Computed values

bare Ru(0001), reaction [C4H7O2]* + HfCp(NMe2)3 → NMe2* + [C4H7O2]Hf(C5H5)(NMe2)2* (HfCp(NMe2)3 = (cyclopentadienyl)tris(dimethylamido)hafnium) at a full inhibitor layer of butanoic acid (bound by nPrCOOH → C4H7O2* + ½ H2; 6.3 per nm²), less one molecule per cell,, 1.57 nm² cell by r2SCAN+rVV10 (remark: not checked against measurements; a structure isn't fully relaxed; a surface atom is drawn up, over an unknown barrier; from a constrained structure, not a true saddle) → transition-state energy (relative to the separated reactants) 6.10 eV, activation barrier (from the adsorbed state) 6.76 eV
F⁻-induced scission of the Y–O bond of Y(OH)2(H2O)-OSi(OH)3 (a model cluster for Y silicate) in water, 3 further explicit waters, etchant at 1 mol/L, a path on which the metal first binds the new group by ωB97M-V/SMD//B3LYP-D4 (remark: this method missed its lab check; includes the metal's uptake of water; the metal may hold too few waters; forms with a further bridge, which can be much lower, were left out) → electronic energy of the reactant complex relative to the separated reactants -125.1 kJ/mol, electronic energy of the first transition state relative to the separated reactants (Y-F forms) -106.0 kJ/mol, electronic energy of the first intermediate relative to the separated reactants (with the bond whole and a new group other than water on the metal) -140.6 kJ/mol, electronic energy of the second transition state relative to the separated reactants (2 H transfers) -100.9 kJ/mol, electronic energy of the second intermediate relative to the separated reactants (with the bond whole and a new group other than water on the metal) -118.1 kJ/mol, electronic energy of the product complex relative to the separated reactants -102.1 kJ/mol
a free-standing (110) film of 8 cation layers cut from monoclinic (P21/c) Hf0.5Zr0.5O2, Hf and Zr in alternate planes, with 2 × (O replaced by 2 F) on each face per 38 Å² cell by r2SCAN+rVV10 (remark: not checked against measurements) → spacing between cation layers 7 and 8 (counted from the face with the higher vacuum level) 1.572 Å
first intermediate in the aqueous cleavage of the Si-O bond of SiH(OH)2-OSiH3 (a cluster model of hydrogen silsesquioxane) by HF with H3O⁺, 3 further explicit waters, etchant at 1 mol/L, its parts already together, associative path; at this point: adduct by ωB97M-V/SMD//B3LYP-D4 → Si-O Wiberg bond order (bond to the leaving group) 0.51, intrinsic atomic orbital charge on the central Si 1.69 e, intrinsic atomic orbital charge on the leaving O -0.99 e, Si-F Wiberg bond order (new bond) 0.48
Be–Au pair (neutral atoms, isolated), lowest electronic state found by scalar-relativistic r2SCAN → highest occupied orbital energy (0.15 Å apart) -5.14 eV, highest occupied orbital energy (0.2 Å apart) -5.08 eV, highest occupied orbital energy (0.25 Å apart) -5.02 eV, highest occupied orbital energy (0.3 Å apart) -4.52 eV, highest occupied orbital energy (0.35 Å apart) -4.25 eV, highest occupied orbital energy (0.4 Å apart) -4.08 eV
isolated Rh atom on defective free-standing ML 1T-HfS2 (one V_S, upper S sublayer) by r2SCAN+rVV10 (remark: not checked against measurements) → barrier to pass through the sheet from where it lands (from above) 1.42 eV, barrier to pass through the sheet from where it lands (from below) 1.41 eV
TiAlN2 (space group I41/amd), Sn migration by the interstitial mechanism, an ordered alloy by r2SCAN → Bader charge of Sn (in the lowest state) 2.23 e, magnetic moment of Sn (in the lowest state) 0.0 μB, relaxation volume (in the lowest state) 29.5 Å³, shortest Sn-N distance (in the lowest state) 2.08 Å
aqueous-phase hydrolysis of the Sc-O linkage by H3O⁺ in the Sc(OH)2(H2O)-OSc(OH)2(H2O) cluster representing Sc2O3, 3 further explicit waters, etchant at 1 mol/L, hydrolysis by r2SCAN-D4/SMD//B3LYP-D4 (remark: this method missed its lab check; the change with temperature is unreliable; the metal has fewer neighbors than in many solids, so may react far more easily than its film; the metal may hold too few waters; ωB97M-V's barriers on metals are below measured ones; forms with a further bridge, which can be much lower, were left out) → log10 of the Eyring rate per bond in s⁻¹ (80 °C, 1 mol/L of etchant) 4.4, log10 of the Eyring rate per bond in s⁻¹ (160 °C, 1 mol/L of etchant) 5.5
SiHBr adsorbed on Si-terminated t-MoSi2(112) by rev-vdW-DF2 → shortest bond from adsorbate Si to surface Si 2.28 Å, shortest bond from adsorbate Si to surface Mo 2.55 Å, Si-H bond length within the adsorbate 1.50 Å, Si-Br bond length within the adsorbate 2.28 Å
GaAs:Be (F-43m, N_Be = 3.4×10²⁰ cm⁻³, 1.56% of Ga sites), periodic array of neutral dopants, at the undoped r2SCAN lattice, no spin-orbit coupling by LAK on r2SCAN geometries (remark: the same calculation in HSE06 missed its lab check) → calculated change in the band gap (undoped host with as many holes in jellium) 0.000 eV, rise of the absorption edge (undoped host with as many holes in jellium) 0.281 eV, optical effective mass (undoped host with as many holes in jellium) 0.411 m_e, unscreened plasma energy (undoped host with as many holes in jellium) 1.07 eV
gas-phase ion-pair formation e⁻ + TeCl(SMe) → Te(SMe)⁺ + Cl⁻ + e⁻ by CCSD(T)//ωB97X-D3(BJ) (remark: not checked against measurements; a ground state's spin is unsure) → thermochemical threshold energy at 0 K 7.25 eV
tetragonal (P42/nmc) Hf0.5Zr0.5O2:Cr with Cr at a cation-site fraction of 12.5% and compensating V_O at an O-site fraction of 3.12%, stress-free, one quasi-random Hf14Zr14Cr4O62 cell by r2SCAN+rVV10 (remark: not checked against measurements; the tetragonal cell is distorted, and is tetragonal only on average) → shortest edge of the pseudocubic cell 5.041 Å, middle edge of the pseudocubic cell 5.063 Å, longest edge of the pseudocubic cell 5.132 Å
MoO(CH3)Cl2* → MoO(CH3)Cl* + Cl* on Mo(110) by optB88-vdW//rev-vdW-DF2 (remark: the same calculation in rev-vdW-DF2 missed its lab check; a bond is so stretched that an adsorbate may be little more than its pieces) → activation barrier from the adsorbed reactant 0.12 eV
Ti adatom adsorbed above the outer Se atomic plane of free-standing monolayer Janus 2H-MoSSe by r2SCAN+rVV10 (remark: the same atoms are lower as another defect; not checked against measurements) → formation energy when neutral (from hcp Ti) 3.04 eV
hydroxylated m-HfO2(-111) (2.3 terminal OH nm⁻², 2.3 bridging OH nm⁻²), reaction OH* + CF3COOH → O2CCF3* + H2O (surface group's replacement), 1.31 nm² cell by rev-vdW-DF2//r2SCAN+rVV10 (remark: not checked against measurements; a barrierless path may exist; a higher saddle may lie on the way; the saddle covers only a later part of the step; the saddle may be that of another motion) → activation barrier (from the start of the path) 0.02 eV, transition-state energy (relative to the separated reactants) -1.56 eV, reverse barrier (from the adsorbed products) 0.32 eV, overall barrier (largest rise from any state to a later one, desorption included) 1.09 eV
the gas-phase dissociative ionization e⁻ + LuOF → LuF + O⁺ + 2 e⁻ by ωB97M-V//ωB97X-D3(BJ) (remark: not checked against measurements) → thermochemical threshold energy at 0 K 18.74 eV
BF3 adsorbed on bare W(110), coverage 0.88 per nm², intact by rev-vdW-DF2 → shortest bond from adsorbate B to surface W 2.46 Å
single V atom on freestanding 1H-WS2 monolayer with two adjacent S vacancies in the top S layer, where it lands from above by r2SCAN+rVV10 (remark: this method missed its lab check) → height above the sheet's mid-plane 1.90 Å
pristine monoclinic ZrO2(-111), surface Zr atom (bonded to 6 O, and to Cl of the adsorbate; 1.3 Å below the adsorbate-free surface's top heavy atom; one of 4 alike) beside reacted Si2Cl6 (split into Cl4Si2 (on O and Zr) and 2 × Cl (on Zr)), coverage 0.75 per nm² by PBEsol ΔSCF on r2SCAN+rVV10 geometries (remark: its lab check passed, but had no case like this; other products may be lower; less sure for a transition metal in a compound) → core-level Zr 3d5/2 binding-energy shift (relative to the substrate's own line) -0.03 eV
amorphous In-Ga-Zn-O (In:Ga:Zn = 2:1:2), Zn atom (bonded to 5 O at 1.87 to 2.28 Å), defect-free, quenched sample 1 by r2SCAN (remark: such values missed their lab check; a learned potential made the glass) → quadrupole coupling C_Q of ⁶⁷Zn -24.3 MHz, field-gradient asymmetry η 0.58
the aqueous cleavage of the Ga-N bond of Ga(OH)2(H2O)-NH2 (a cluster model of GaN) by H3PO4, 3 further explicit waters, etchant at 1 mol/L, a path on which the metal first binds the new group by ωB97M-V/SMD//B3LYP-D4 (remark: this method missed its lab check; the metal has fewer neighbors than in many solids, so may react far more easily than its film; the metal may hold too few waters; ωB97M-V's barriers on metals are below measured ones) → gas-phase electronic part of the Gibbs energy barrier at 25 °C 50.2 kJ/mol, continuum solvation part of the Gibbs energy barrier at 25 °C 3.3 kJ/mol, zero-point part of the Gibbs energy barrier at 25 °C -2.5 kJ/mol, thermal enthalpy part of the Gibbs energy barrier at 25 °C 0.0 kJ/mol, entropic (-TΔS) part of the Gibbs energy barrier at 25 °C -0.8 kJ/mol
elementary step *NH3 + *F → *NH2 + *HF on the Si-terminated (011) surface of PtSi (b < a < c setting) by harmonic transition-state theory on rev-vdW-DF2 (remark: this method missed its lab check on barriers; the saddle is mainly another motion than the bond's breaking) → log10 of the forward rate constant in s⁻¹ (200 °C, per site at unit coverages) -1.9, log10 of the forward rate constant in s⁻¹ (300 °C, per site at unit coverages) 0.7, log10 of the forward rate constant in s⁻¹ (400 °C, per site at unit coverages) 2.5, log10 of the backward rate constant in s⁻¹ (300 °C, per site at unit coverages) 11.8
SiGe:Ga (F-43m, N_Ga = 7.3×10²⁰ cm⁻³, 3.12% of Si sites), ordered alloy, periodic array of neutral dopants, at the undoped r2SCAN lattice, no spin-orbit coupling by TASK on r2SCAN geometries (remark: not checked against measurements) → dopant scattering potential for holes (rms matrix element times cell volume, between states 0.57 Å⁻¹ apart and 0.34 eV from the band edge) 72 eV Å³
wet-etch step in which HF in water breaks the Si-O bond of the SiO2 cluster model Si(OH)3-OSi(OH)F2, 3 further explicit waters, etchant at 1 mol/L, associative path by ωB97M-V/C-PCM//B3LYP-D4 (remark: this method missed its lab check) → Gibbs energy barrier at 25 °C (largest rise from the reactants or any minimum reached first) 45.8 kJ/mol, log10 of the Eyring rate per bond in s⁻¹ (25 °C, 1 mol/L of etchant) 4.8
low quartz (SiO2), Be atom occupying a Si lattice site (Be_{Si}), charge -1, spin 1/2, about C1 symmetry, nucleus: Si with 4 O at 1.61 to 1.63 Å, 3.51 Å from the atom with the most spin by DD-PBE0 on HSE06 geometries (remark: the isotropic part lacks core polarization) → isotropic ²⁹Si hyperfine coupling a 17.1 MHz, axial ²⁹Si hyperfine coupling b (A∥ = a + 2b) -1.84 MHz
bare Si(001) slab with the (2×1) reconstruction, band of the twist of SiH2 bonded to Ge and Si (mixed with the rock of SiH3 bonded to Si; one mode per cell) at the reacting site after the step Si2H6(g) → Si2H5* + H* (at neighbouring atoms of two dimers in one row (bare Si and bare Ge)), 2.4 nm² cell by rev-vdW-DF2 (remark: the product may have lower forms) → harmonic wavenumber 643 cm-1
SnAg3 (space group Pmmn), slip on (001) with slip vector [010], between atomic planes 1.70 Å apart, axes b < c < a by RPBE on r2SCAN geometries (remark: not checked against measurements) → unstable stacking fault energy (relaxed only along the normal) 584 mJ/m²
gas-phase DI channel e⁻ + LuH3 → 2e⁻ + LuH2⁺ + H by CCSD(T)//ωB97X-D3(BJ) (remark: not checked against measurements) → thermochemical threshold energy at 0 K 9.47 eV
β-Si3N4(0001) with 6.0 NH2 and 6.0 NH per nm², surface N atom (bonded to 2 Si, and to Si of the adsorbate; 1.4 Å below the adsorbate-free surface's top heavy atom) beside the adsorbed product of the step N-H* + N-Si(SiCl3)Cl2* → (N)2Si(SiCl3)Cl* + HCl (earlier: Si2Cl6 binds at N-H and loses Cl as HCl; SiCl3 = trichlorosilyl), coverage 0.67 per nm² by r2SCAN on r2SCAN+rVV10 geometries (remark: the product may have lower forms) → Bader charge of N (ground state) -2.30 e, Bader charge of N (with the core hole, counting its charge) -1.72 e
Al2Cu (space group I4/mcm), Cr atom occupying a Cu lattice site (Cr_{Cu}), rich limits set by the pure elements or spontaneous vacancies, ignoring other compounds by PBEsol on r2SCAN geometries (remark: not checked against measurements) → solution energy (Cu-rich, Cr from bulk Cr) 1.12 eV, solution energy (Al-rich, Cr from bulk Cr) 0.60 eV
gas-phase dissociative electron attachment e⁻ + Hf(NH2)2(NMe2) → Hf(NH2)2⁻ + NMe2 by ωB97M-V//ωB97X-D3(BJ) (remark: not checked against measurements) → thermochemical threshold energy at 0 K 3.66 eV
a stack of pseudomorphic Ge on Si(001), interface 1 by r2SCAN (remark: the same calculation in HSE06 missed its lab check) → valence band offset (VBM of Ge less that of Si) 0.90 eV